Simulation summary

Compound & Space group & Method & Average distance from the Cs site to its first coordination shell [Å] \\
\hline
Cs4P3Br3 & Cm & DFT-PBE & 3.702 \\